Calculated properties

We ran unimolecular rate theory on ωB97M(2)//PBE0-D3(BJ) on gaseous TiI4 (10 Pa in 100 Pa of N2) (remark: the same calculation in ωB97M-V missed its lab check on main-group rates) and found that its log₁₀ k_uni,tot (s⁻¹), upper bound for one-step decomposition at T = 100 °C is -20.0, its log₁₀ k_uni,tot (s⁻¹), upper bound for one-step decomposition at T = 200 °C is -12.8, its log₁₀ k_uni,tot (s⁻¹), upper bound for one-step decomposition at T = 300 °C is -8.3, its log₁₀ k_uni,tot (s⁻¹), upper bound for one-step decomposition at T = 400 °C is -5.2 and its lower-limit temperature for total one-step unimolecular decomposition at 0.01 s⁻¹ is 560 °C.

We ran unimolecular rate theory on CCSD(T)//PBE0-D3(BJ) on gaseous Ru(CH2CHCH2)2(cod) (10 Pa in 100 Pa of N2, cod: 1,5-cyclooctadiene) (remark: the same calculation in ωB97M-V missed its lab check on main-group rates; faster routes may be missing) and found that its log₁₀ k_uni,tot (s⁻¹), upper bound for one-step decomposition at T = 100 °C is -13.2, its log₁₀ k_uni,tot (s⁻¹), upper bound for one-step decomposition at T = 200 °C is -6.0, its log₁₀ k_uni,tot (s⁻¹), upper bound for one-step decomposition at T = 300 °C is -1.3, its log₁₀ k_uni,tot (s⁻¹), upper bound for one-step decomposition at T = 400 °C is 2.0 and its lower-limit temperature for total one-step unimolecular decomposition at 0.01 s⁻¹ is 285 °C.

When gaseous Si(CH3)3(N(C(CH3)(NCH3))(CH3)) (10 Pa in 100 Pa of N2) is calculated with unimolecular rate theory on PBE0-D3(BJ) (remark: the same calculation in ωB97M-V missed its lab check on main-group rates; faster routes may be missing), the log₁₀ k_uni,tot (s⁻¹), upper bound for one-step decomposition at T = 100 °C is -24.0, the log₁₀ k_uni,tot (s⁻¹), upper bound for one-step decomposition at T = 200 °C is -15.7, the log₁₀ k_uni,tot (s⁻¹), upper bound for one-step decomposition at T = 300 °C is -9.6, the log₁₀ k_uni,tot (s⁻¹), upper bound for one-step decomposition at T = 400 °C is -5.3 and the lower-limit temperature for total one-step unimolecular decomposition at 0.01 s⁻¹ is 500 °C.

When gaseous CH3CH(CH3)NH2 (10 Pa in 100 Pa of N2) is calculated with unimolecular rate theory on r2SCAN-D4//PBE0-D3(BJ) (remark: the same calculation in ωB97M-V missed its lab check on main-group rates), the log₁₀ k_uni,tot (s⁻¹), upper bound for one-step decomposition at T = 100 °C is -23.6, the log₁₀ k_uni,tot (s⁻¹), upper bound for one-step decomposition at T = 200 °C is -14.5, the log₁₀ k_uni,tot (s⁻¹), upper bound for one-step decomposition at T = 300 °C is -8.5, the log₁₀ k_uni,tot (s⁻¹), upper bound for one-step decomposition at T = 400 °C is -4.4 and the lower-limit temperature for total one-step unimolecular decomposition at 0.01 s⁻¹ is 480 °C.